Calculated properties

La2CuP2O [C2/m, monoclinic]; r2SCAN+rVV10; E_form -1.96 eV/atom
Li7Mn20O40 [Cm, monoclinic]; r2SCAN+U; average volume per atom 10.4 Å³ per atom